We ran BLYP on Co2PdPtNi5 (Cm) (remark: doubtful: it includes the strain energy of another functional's geometry) and found that its energy of mixing from Co2Pt2Ni5 and Co2Pd2Ni5 in the C2/m structure is -1.864 meV/atom.
When the (100) surface of MnAl3 (P42/mnm) (12.4 Å film) is calculated with PET-OMat-S (machine-learned potential), the surface energy is 1.64 J/m2.
When the (11-20) Ag2 Al4 Cu1 Ir1 surface (P3m1, No. 156) (4.2-Å-thick slab) is calculated with LDA, the calculated band gap is 0.00 eV.
When S6 Se1 Te1 Zn8 (Pm, No. 6) is calculated with HSE06, the onset of strong absorption (10 per μm) is 3.985 eV, the reflectance at 589 nm is 19.83 %, the refractive index at 589 nm is 2.605, the extinction coefficient at 589 nm is 0.015, the refractive index at 193 nm is 3.402 and the extinction coefficient at 193 nm is 1.626.
When At1 Br2 Cl1 (Cmc2_1, No. 36) is calculated with SCAN+rVV10, the hole mass (harmonic mean over directions) is 1.298 m_e and the energy of mixing from AtCl3 and AtBr3 in the Cmc21 structure is -7.882 meV/atom.
When a neutral Sr-site vacancy (V_{Sr}) in As1 H1 Sr1 (P2_1/m, No. 11) (48-atom supercell, referenced to the pure elements) is calculated with r2SCAN, the defect formation energy is 5.23 eV.
When the (100) Cl3 K1 Mn1 surface (P4/mbm, No. 127) (6.9-Å-thick slab) is calculated with r2SCAN (remark: not the ground state), the largest spin moment on one atom is 4.514 μB.
We ran r2SCAN on Al substituting for Ge (Al_{Ge}) (4-fold site) in Ca2 Cu4 Ge3 Pt1 (C222, No. 21) (1 in every 9 substituted) and found that its density of states within about 0.4 eV of the Fermi level is 0.375 states/eV per atom.
When the (010) Mg2 Se3 Te1 Zn2 surface (Cm, No. 8) (8.3-Å-thick slab) is calculated with r2SCAN, the calculated smallest direct gap is 2.808 eV.
When a neutral Al-site vacancy (V_{Al}) (next to 9 Al, 1 Ni and 1 Ru) in Al12 Ni1 Ru1 (Amm2, No. 38) (supercell of 28 atoms) is calculated with PBEsol (remark: doubtful: a label or description may not fit the structure that was computed), the density of states within about 0.4 eV of the Fermi level is 0.363 states/eV per atom.
When Hf4O (Fdd2) is calculated with HISS, the density of states within about 0.2 eV of the Fermi level is 0.333 states/eV per atom.
We ran r2SCAN on Co substituting for Cu in CsCu4S3 (P4/mmm) (1 in 16) and found that its substitution energy is -0.06 eV.